crystal  system  method  remark  ²⁷Al nuclear quadrupole coupling constant (NQCC) [MHz]  local spin population from Voronoi analysis [electrons]
wurtzite AlN  C–Ge defect pair (C_N–Ge_Al), charge -1, spin 1/2, about Cs symmetry, nucleus: Al with 4 N at 1.88 to 1.90 Å, 5.23 Å from the atom with the most spin, mean of 2 alike  PBEsol on HSE06 geometries  this charge is never the stable one  1.80  0.004
alpha-Al2O3  Zn–Cu defect pair (Zn_Al–Cu_i), charge +1, spin 1/2, about C1 symmetry, nucleus: Al with 6 O at 1.83 to 1.97 Å and 1 Cu at 2.28 Å, 2.28 Å from the atom with the most spin  PBEsol on HSE06 geometries  -  -2.30  -0.002